First-principles data

| crystal | symmetry | theory | remark | formation energy per atom [eV per atom] | expt. |
|---|---|---|---|---|---|
| Ta2O5 (tantalum(V) oxide) | Pmm2 | LDA | - | -3.21 | Ta2O5 (phase not stated): formation enthalpy = -486 kcal/mol (298 K) |
| WMo3Se2Te6 | Imm2 | rVV10 | - | -0.22 | - |
| PdPtSbNa | P3m1 | GGA-PBE | - | -0.18 | - |
| AlN (aluminium nitride) | - | GGA-PBEsol | - | -1.50 | formation enthalpy = -76.1 kcal/mol (298 K, dissociation pressure) |
| Pb3Zr2SnO9 | Pm | MACE-MPA-0 (machine-learned potential) | - | -2.24 | - |
| EuH2 | Fm-3m | MACE-MPA-0 (machine-learned potential) | - | -0.66 | - |
| HgZnSeTe | R3m | PBE+D3(BJ) | - | -0.24 | - |
| MnP-type PdSi | Pnma | LDA | - | -0.62 | formation enthalpy = -0.299 eV/atom (298 K) |
| HfV2C3 | C2/m | SevenNet-l3i5 (machine-learned potential) | - | -0.55 | - |
| NbRuIrCo | Pmmm | GGA-PBEsol | - | -0.34 | - |
| HfSnSSe3 | P3m1 | PBE+D3(BJ) | - | -0.93 | - |
| WTaCSi | R3m | PET-OMAD-S (machine-learned potential) | - | -0.22 | - |
| ScTiAl2O6 | R3 | GGA-PBEsol | - | -3.14 | - |
| TaNbC | Pm | GGA-PBE | - | -0.61 | - |
| HfN (hafnium(III) nitride) | P6_3/mmc | PET-OMAD-S (machine-learned potential) | - | -1.91 | HfN (B1, Fm-3m): formation enthalpy = -88.2 kcal/mol (298 K) |
| InBP2 | P-6m2 | r²SCAN+SOC | doubtful: it includes the strain energy of another functional's geometry | 0.89 | - |